First-principles data

- SnSc5S4 in I4/m: PET-OMat-S (machine-learned potential) elastic constant C44 30.89 GPa, isotropic Poisson ratio (VRH) 0.277, polycrystalline longitudinal sound velocity 6.084 km/s, v_t (polycrystal) 3.377 km/s, Debye temperature from elastic constants 416.6 K
- In2Ge2O5 in P-3m1: HSE06 calculated VBM–CBM gap 1.02 eV
- Sn6TeSe in Pmm2, -1.6% biaxial strain in the (010) plane: TM (remark: doubtful) D(E) averaged from about 0.4 eV below to about 0.4 eV above E_F 0.392 states/eV per atom
- Al3AgCu3 in R3: PBEsol D(E) averaged from about 0.4 eV below to about 0.4 eV above E_F 0.295 states/eV per atom, energy relative to the P1 ordering with 50% unlike pairs 11.15 meV/atom
- GaIn3P4 in R-3m, 6 GPa: TASK (remark: doubtful) D(E) averaged from about 0.2 eV below to about 0.2 eV above E_F 0.402 states/eV per atom
- RuCu3Al3 in R3m, -1% uniaxial strain along [11-20]: HISS mean atomic volume 13.5 A^3/atom
- Co4Rh3Ni in P4mm, -1.5% uniaxial strain parallel to [110]: MACE-MPA-0 (machine-learned potential) mean atomic volume 12.3 A^3/atom
- SnInPd3Ni3 in Pm, +1% (010) biaxial strain: PBEsol mean atomic volume 14.3 A^3/atom